First-principles data

Within HSE06, a neutral Cd vacancy (site 1 of 3) in Cd3ZnS2Te2 (Pm) (32-atom cell) is found to have a calculated largest energy gap near the Fermi level of 1.608 eV and a calculated electronic gap between occupied and empty levels of 0.000 eV.
Within PBEsol, As_O (4-fold site) in rhombohedral Bi3InO6 (R-3) (substitution level 1/24) is found to have a calculated largest energy gap near the Fermi level of 1.149 eV and a calculated electronic gap between occupied and empty levels of 0.257 eV.
Zn_Cd in cubic ordered Mg0.75Cd0.25Se (P-43m) (substitution level 1/8) was studied in PBEsol+U, where its calculated largest energy gap near the Fermi level equals 1.917 eV and its calculated electronic gap between occupied and empty levels equals 1.917 eV.
Within LDA, a neutral Al vacancy (site 3 of 5) in Ga3Al5As8 (Pm) (32-atom cell) is found to have a calculated largest energy gap near the Fermi level of 0.866 eV and a calculated electronic gap between occupied and empty levels of 0.000 eV.